Simulation summary

r²SCAN run on HfNb8 (space group C2/m, monoclinic) finished: Hf 5d PDOS per atom integrated over occupied states = 2.9, DOS-weighted average of E − EF over occupied Hf 5d states = -1.59 eV, Nb 4d PDOS per atom integrated over occupied states = 4.3, DOS-weighted average of E − EF over occupied Nb 4d states = -1.64 eV
r²SCAN run on Ni6GaB2 (space group Immm, orthorhombic) finished: shortest B–B bond length = 1.81 Å, distance between the nearest nickel and boron atoms = 2.00 Å, distance between the nearest nickel and gallium atoms = 2.32 Å
HSE06 run on C10H10Cl2N6O2Zn (space group P21/m, monoclinic) finished: calculated smallest valence-to-conduction band separation at the same k-point = 3.85 eV, calculated band-gap energy (incl. SOC) = 3.83 eV
r²SCAN+rVV10 run on K2ThP2 (space group P-3m1) finished: formation energy relative to the convex hull = 61 meV atom⁻¹, energy of cohesion = 3.96 eV per atom, calculated density = 4.20 g/cc, SOC-corrected formation energy = -0.898 eV per atom
r²SCAN run on Ag5Au6Ga (space group Cmmm, orthorhombic) finished: Ag 4d PDOS per atom integrated over occupied states = 9.9, DOS-weighted average of E − EF over occupied Ag 4d states = -4.70 eV, Au 5d PDOS per atom integrated over occupied states = 9.7, DOS-weighted average of E − EF over occupied Au 5d states = -4.48 eV, Ga 4s PDOS per atom integrated over occupied states = 1.5, DOS-weighted average of E − EF over occupied Ga 4s states = -6.36 eV
r²SCAN+rVV10 run on RbLiSrCl4 (space group P21/m, monoclinic) finished: calculated smallest valence-to-conduction band separation at the same k-point = 5.70 eV
r²SCAN+U run on MnTaMoO6 (space group P42nm, tetragonal) finished: electron effective mass mn* (density of states) = 7.5 m0, 300 K effective density of conduction-band states NC = 5.2e+20 cm⁻³, energy offset of the next same-spin conduction band = 0.00 eV, mh* = 1.7 m0, density of states effective mass of holes = 5.2 m0, effective density of states in the valence band at 300 K = 3e+20 cm⁻³
r²SCAN run on CaLa12In3 (space group P4/mmm) finished: Fermi-level DOS projected onto Ca 3d orbitals (per eV per Ca atom) = 0.64, Fermi-level DOS projected onto La 5d orbitals (per eV per La atom) = 1.26, Fermi-level DOS projected onto La 4f orbitals (per eV per La atom) = 0.12, Fermi-level DOS projected onto In 5s orbitals (per eV per In atom) = 0.013, Fermi-level DOS projected onto In 5p orbitals (per eV per In atom) = 0.52
r²SCAN run on La2Cu2In3 (space group C2/m, monoclinic) finished: lightness (L*) = 81, a* value = 1, colour coordinate b* = 4, chroma (C*ab) = 4
r²SCAN run on Eu2CuS3 (space group Pnma, orthorhombic) finished: zz component of the Cu electric-field-gradient tensor in its principal axis system = 1.37 ×10²¹ V/m², copper electric field gradient (EFG) asymmetry parameter = 0.26, abs(CQ) for Cu = 7.30 MHz, Cu NQR frequency ν_NQR (highest line) = 3.69 MHz
r²SCAN+U run on K2FeF5·H2O (space group C2/c, monoclinic) finished: distance between the nearest oxygen and hydrogen atoms = 0.99 Å, distance between the nearest hydrogen and fluorine atoms = 1.57 Å, distance between the nearest iron and fluorine atoms = 1.92 Å, distance between the nearest potassium and fluorine atoms = 2.65 Å
r²SCAN run on ScCrMnC2 (space group C2/m, monoclinic) finished: intraband plasma frequency = 2.22 eV, Fermi velocity vF (rms) = 2.61 ×10⁵ m/s, ρλ = 27.9 ×10⁻¹⁶ Ω m², ωp,min = 1.20 eV, plasma frequency along the direction where it is highest = 3.29 eV, figure of merit ρλ along the optimal transport axis = 12.9 ×10⁻¹⁶ Ω m²
HSE06 run on CrGeSe3 (space group R-3, rhombohedral) finished: calculated smallest valence-to-conduction band separation at the same k-point = 1.92 eV
r²SCAN run on TiVRhIn (space group F-43m) finished: In 5s PDOS per atom integrated over occupied states = 1.2, mean energy of the filled indium 5s states measured from the valence band edge = -7.09 eV, In 5p PDOS per atom integrated over occupied states = 2.6, mean energy of the filled indium 5p states measured from the valence band edge = -3.39 eV
r²SCAN run on YZn3Al (space group I4mm, tetragonal) finished: volume-normalised absorption cross-section of a small spherical particle in water over 400–700 nm = 15 μm²/μm³, volume-normalised absorption cross-section of a small spherical particle in water over 700–1350 nm = 7.3 μm²/μm³
r²SCAN+rVV10 run on CoPd3Te8 (space group C2/m, monoclinic) finished: interband contribution to ε2 at 0.5 eV = 88, interband contribution to ε2 at 0.75 eV = 63, interband contribution to ε2 at 1 eV = 42, interband contribution to ε2 at 1.25 eV = 37, interband contribution to ε2 at 1.5 eV = 32, interband contribution to ε2 at 2 eV = 23